Q: What does DFT (PBEsol) give for FeMnNi in No. 156 (remark: without LO-TO splitting)?
A: The maximum zone-center phonon frequency (no LO-TO splitting) is 344 cm⁻¹.

Q: What does WC give for La substituting for Ca in Na2CaOF2 in P4/mmm (under +1% of biaxial strain in the (001) plane (on the ordered crystal's own axes), 1 in 4) (remark: doubtful)?
A: The total magnetization of the cell is 0.344 μB and the largest single-site spin moment (m_max) is 0.004 μB.

Q: What does HSE06@PBE give for the (001) surface of RbBSe3 in P21/c (8.9 Å film)?
A: The electron affinity χ is 2.52 eV.

Task: estimate the DFT (r2SCAN) result for a neutral Te vacancy in SnTe2 in I41/amd (24-atom cell).
Answer: DOS near EF (about ±0.4 eV) 0.371 states/eV per atom

Task: estimate the LAK result for the (001) Hf2N2O surface in No. 15 (4.8 Å slab) (remark: doubtful: it includes the strain energy of another functional's geometry).
Answer: surface energy per unit area 2.21 J/m^2

Task: estimate the DFT (PBE) result for the (111) surface of L12 Fe3Pd in Pm-3m (6.5 Å film).
Answer: mean nearest-neighbour (NN) spacing 2.595 Å, z_max − z_min of the slab's atomic positions 4.391 Å and minimum interatomic distance 2.579 Å

Q: What does DFT-LDA give for In2Ga4As3P3 in Cm?
A: The atomic volume is 22.8 A^3/atom.

Task: estimate the MACE-MPA-0 (machine-learned potential) result for a neutral As-on-Ga antisite (next to 3 As and 1 Sb) in Ga3AlAs2Sb2 in R3m (32-atom cell, from the pure elements).
Answer: energy of formation 1.34 eV

Task: estimate the DFT (PBE) result for BrCsI2Pb perovskite in No. 123 (remark: doubtful: the cell and its end members may not have kept one structure).
Answer: E_mix (ref. CsPbBr3 and CsPbI3, both Pm-3m) 2.480 meV atom⁻¹

Task: estimate the PET-OMat-S (machine-learned potential) result for the (001) FeB-type NiY surface (11.0 Å slab).
Answer: surface energy per unit area 1.16 J/m^2

Task: estimate the SevenNet-0 (machine-learned potential) result for a neutral H interstitial in Cu in Fm-3m (27-atom cell, from the pure elements).
Answer: energy of formation 0.42 eV

Task: estimate the rSCAN result for a two-dimensional structure of HfSe4Zr in No. 13 (1-layer).
Answer: ionisation energy 5.97 eV